formula; symmetry; functional; result
CaV(CO3)2; R-3; r²SCAN+U; "average partial charge on calcium by Bader partitioning 1.67 e; average partial charge on vanadium by Bader partitioning 1.60 e; average partial charge on carbon by Bader partitioning 2.37 e; average partial charge on oxygen by Bader partitioning -1.34 e"
orthorhombic Co₃Pt; Pmmm; DFT (r2SCAN); "cobalt 3d occupation number per atom 7.7; barycentre of the filled part of the Co 3d band referenced to the Fermi energy -2.96 eV; platinum 5d occupation number per atom 9.0; barycentre of the filled part of the Pt 5d band referenced to the Fermi energy -3.98 eV"
monoclinic CsCoRhS₃; P2₁/m; DFT (r2SCAN); "hole mass 9° off the c-axis 3.3 mₑ; mh* (∥ b) 5.8 mₑ; valence-band hole effective mass at an angle of 9° to the reciprocal axis a* 15 mₑ"
hexagonal Ti₂PdAl₃; P6₃/mmc; DFT (r2SCAN); "3d-projected local density of states at the Fermi level per eV per titanium atom 1.03; 4d-projected local density of states at the Fermi level per eV per palladium atom 0.22; 3p-projected local density of states at the Fermi level per eV per aluminum atom 0.14"